Calculations on hexagonal Mg3Sc3Rh2 (P-62m) with DFT (PBEsol) yield a density of states within about 0.2 eV of the Fermi level of 0.681 states/eV per atom, a shear modulus (Hill average) of 29.87 GPa, a Young's modulus (Hill average) of 80.00 GPa, an elastic constant C11 of 123.0 GPa, an elastic constant C12 of 71.50 GPa and an elastic constant C13 of 57.32 GPa. Calculations on ω-Ta with HSE03 yield a density of states within about 0.2 eV of the Fermi level of 0.867 states/eV per atom and a mean Fermi velocity of 4.999 10⁵ m/s.